{"formula": "Ru(0001), with a quarter layer of O in hcp hollows (2×2)", "case": "surface Ru atom (bonded to H and 9 Ru, and to Ge of the adsorbate; 1.2 Å below the adsorbate-free surface's top heavy atom) beside reacted GeH4 (split into GeH3 (on Ru) and H (on Ru)), coverage 0.99 per nm²", "xc": "r2SCAN ΔSCF on r2SCAN+rVV10 geometries", "remark": "its lab check passed, but had no case like this; other products may be lower", "core-level Ru 3d5/2 binding energy (from the Fermi level, calibrated to one measured line) [eV]": 279.67, "core-level Ru 3d5/2 binding-energy shift (relative to the substrate's own line) [eV]": -0.33, "initial-state part of the Ru 3d5/2 shift (relative to the substrate's own line) [eV]": -0.38, "final-state (screening) part of the Ru 3d5/2 shift (relative to the substrate's own line) [eV]": 0.05}
{"formula": "gaseous InI", "case": "name: indium monoiodide", "xc": "ωB97M-V without VV10//ωB97X-D3(BJ)", "remark": "not checked against measurements", "mean static electronic polarizability [Å³]": 12.3}
{"formula": "HfCl3(OH) → HfCl2(OH) + Cl (gas phase)", "xc": "B2GP-PLYP-D3(BJ)//ωB97X-D3(BJ)", "remark": "not checked against measurements", "bond dissociation energy at 0 K [eV]": 5.29}
{"formula": "monoclinic HfO2", "sg": "No. 14", "case": "vacancy-aluminum pair (VO–AlHf), charge 0, spin 1/2, on the O site with 3 Hf at a mean 2.08 Å, about C1 symmetry, nucleus: O with 3 Hf at 2.06 to 2.10 Å, 2.1 Å from the atom with the most spin", "xc": "PBEsol on HSE06 geometries", "isotropic ¹⁷O hyperfine coupling a [MHz]": -6.24, "axial ¹⁷O hyperfine coupling b (A∥ = a + 2b) [MHz]": -2.89, "quadrupole coupling eQVzz/h of ¹⁷O [MHz]": -1.16, "net spin on the atom (in its Voronoi cell) [electrons]": 0.051}
{"formula": "PdSe", "sg": "P42/m", "case": "r2SCAN structure", "xc": "LAK + Boltzmann transport with a constant mean free path", "remark": "the same calculation in r2SCAN missed its lab check; its Fermi surface is small, so slight doping could change this greatly; it has a gap, or nearly one, in some functional, so may be no metal", "ordinary weak-field Hall coefficient at 295 K (negative if electron-like) (field along a) [×10⁻¹⁰ m³/C]": -486, "ordinary weak-field Hall coefficient at 295 K (negative if electron-like) (field along c) [×10⁻¹⁰ m³/C]": -652, "ordinary weak-field Hall coefficient at 295 K (negative if electron-like) (averaged over directions) [×10⁻¹⁰ m³/C]": -541}
{"formula": "hydroxylated α-cristobalite SiO2(101) with 4.9 single silanols per nm²", "case": "reaction O-AlEt2* → O-AlHEt* + CH2=CH2 (β-hydride elimination; following O-H* + AlEt3 → O-AlEt2* + C2H6; the grafted Al is bonded to one O and one OH of the surface), 1.63 nm² cell", "xc": "ωB97M-V//r2SCAN+rVV10 with a CCSD(T) cluster correction", "remark": "not checked against measurements", "reaction energy (to the separated products) [eV]": 1.59, "reaction energy (to the adsorbed products, before desorption) [eV]": 1.46, "desorption energy of the gaseous product [eV]": 0.13}
{"formula": "Ge(001)-(2×1)-Br surface", "case": "reaction H2(g) + Br* → H* + HBr(g) (exchange with a surface group; the two bonds swap partners) at a surface Ge atom, 2.56 nm² cell", "xc": "transition-state theory on r2SCAN+rVV10", "remark": "not checked against measurements", "log10 of the rate of crossing the barrier in s⁻¹ (from the gas at 1 Torr, per free site, 300 °C)": -11.6, "log10 of the rate of crossing the barrier in s⁻¹ (from the gas at 1 Torr, per free site, 400 °C)": -9.3, "log10 of the rate of crossing the barrier in s⁻¹ (from the gas at 1 Torr, per free site, 500 °C)": -7.5}
{"formula": "Si(110) with H termination away from the reaction site", "case": "reaction Si4H10(g) → Si2H5* + Si2H5* (dissociative adsorption) at two bonded surface atoms (bare Si and bare Si), 1.25 nm² cell", "xc": "HSE06-D3(BJ)//r2SCAN+rVV10", "remark": "not checked against measurements", "adsorption energy before reaction (negative if bound) [eV]": -1.01, "reaction energy (from the separated reactants to the product) [eV]": -2.92}
{"formula": "reactant complex of the gas-phase abstraction Cu(dmap)2 + H → Cu(CH3N(CH3)CHCH(CH3)O)(dmap) + H2", "case": "singlet; dmap: 1-dimethylamino-2-propoxide", "xc": "ωB97X-D3(BJ)", "entropy at 298 K and 1 bar relative to the separated reactants [J/(mol K)]": -108.5, "Cu-H distance (additional bond between the two reactants) [Å]": 1.42, "Cu-H Mayer bond order (additional bond between the two reactants)": 0.78, "total Hirshfeld charge on the first reactant's atoms [e]": 0.05}
{"formula": "Se1 Zn1", "sg": "No. 216", "case": "glide on (111) with slip vector 1/2[1-10], in the shuffle set, under 3% compressive strain along the plane's normal, counting the work against that constant stress", "xc": "r2SCAN meta-GGA", "remark": "not checked against measurements", "unstable stacking fault energy (relaxed only along the normal) [mJ/m²]": 878, "fraction of the slip at the energy's maximum (relaxed only along the normal)": 0.5, "greatest restoring stress (relaxed only along the normal) [GPa]": 7.43}
{"formula": "wurtzite AlN with 16.7% Y on the cation sublattice", "case": "(0001) film at 0% biaxial strain, one quasi-random Al40Y8N48 cell", "xc": "GGA-PBEsol", "remark": "not checked against measurements", "static permittivity perpendicular to c (at fixed strain)": 9.68, "static permittivity along c (at fixed strain)": 12.12}
{"formula": "NO adsorbed on the Ir(111) surface", "xc": "detailed balance with unit sticking on optB88-vdW//rev-vdW-DF2", "remark": "the same calculation in rev-vdW-DF2 missed its lab check on binding energies", "log10 of the desorption rate constant in s⁻¹ (200 °C)": -5.4, "log10 of the desorption rate constant in s⁻¹ (300 °C)": -1.6, "log10 of the desorption rate constant in s⁻¹ (400 °C)": 1.1}